{"compound": "nitrided SiO2 on the (0001) and (000-1) faces of 4H-SiC", "system": "N atom (bonded to 1 H at 1.03 Å and 3 Si at 1.91 to 1.95 Å; bonded to the added H; 0.8 Å into the 4H-SiC from the interface at the C face (000-1) of 4H-SiC) at interstitial H (charge +1; 0.2 Å into the amorphous SiO2 from the interface at the C face (000-1) of 4H-SiC) in a stack", "method": "HSE06 hybrid DFT", "remark": "one small model of the interface", "intrinsic-atomic-orbital (IAO) charge of N (ground state) [e]": -0.86}